{"formula": "RhPd3Sn2", "sg": "Pmc21, No. 26", "case": "119Sn Mössbauer resonance", "xc": "r²SCAN", "mean isomer shift against CaSnO3 or SnO2 [mm/s]": 1.52}